Computed values

At the PBEsol ΔSCF on r²SCAN+rVV10 geometries level, a surface Mo atom (bonded to H and 10 Mo, and to C of the adsorbate; 0.1 Å above the adsorbate-free surface's top heavy atom) beside reacted AlHMe2 (split into CH3Al (on Mo), H (on Mo) and CH3 (on Mo)) on clean Mo(110) (0.89 nm⁻² coverage) (remark: its lab check passed, but had no case like this; other products may be lower) shows a Mo 3d5/2 binding energy (referenced to the Fermi level, calibrated to one measured line) of 227.79 eV and a Mo 3d5/2 BE shift from the substrate signal of -0.10 eV.